## BaPbZrSnO$_{6}$ [Pmm2, #25]
LDA results
hole mass (harmonic mean over directions): 0.687 m_e

## B6N3AsP2 [P31m]
revPBE results
hole mass (harmonic mean over directions): 0.350 m_e
energy of mixing from B2NP and B2NAs in the P3m1 structure: 0.171 meV/atom

## Ag$_{4}$GeCS$_{6}$ [Cm, #8]
PBE results
remark: doubtful
hole mass (harmonic mean over directions): 0.706 m_e

## Cd3TeSSe [Cm]
PBE+D3(BJ) results
hole mass (harmonic mean over directions): 0.184 m_e
energy of mixing from Cd3S2Se and Cd3Te2Se in the Cm structure: 9.621 meV/atom

## La$_{2}$Y$_{2}$Sc$_{3}$AlO$_{12}$ [P$\bar{4}$, #81]
PBEsol results
remark: doubtful
hole mass (harmonic mean over directions): 1.006 m_e

## AgSbBr$_{4}$ [P2/m, #10], two-dimensional crystal, 1-layer
LDA results
remark: doubtful
hole mass (harmonic mean over directions): 1.064 m_e

## potassium sodium niobium oxide KNa$_{2}$Nb$_{3}$O$_{9}$ [P3m1, #156]
PBE results
remark: doubtful
hole mass (harmonic mean over directions): 1.671 m_e

## Cs$_{2}$AgSbCl$_{6}$ double perovskite [Fm$\bar{3}$m, #225]
PBE results
hole mass (harmonic mean over directions): 0.378 m_e